Computed values

With DFT (PBEsol), we obtain for the band of the Si-O stretch of O bonded to Hf and Si (mixed with the Hf-O stretch of O bonded to Hf and Si; one mode per cell) at the reacting site before the step O-Hf(C5H5)2Cl* + H2O → O-Hf(C5H5)2(OH)* + HCl (earlier: HfCp2Cl2 binds at O-H and loses Cl as HCl) on OH-terminated α-cristobalite SiO$_{2}$(101) with 4.9 single Si-OH groups per nm² (computational cell 1.6 nm² in area) a mean length of the stretching bonds of 1.614 Å.